| formula | space group | system | functional | result |
|---|---|---|---|---|
| V$_{5}$Ni$_{2}$Si | Pmm2 | $\mathrm{v_{V}}$[0] center | r²SCAN with the RPA's correction | energy of a vacancy of the least electronegative element with the RPA's correction 1.74 eV |
| LiNiCuZnSb$_{2}$ | R3m | - | r²SCAN+rVV10 | shear modulus 36 GPa; Young's modulus 95 GPa |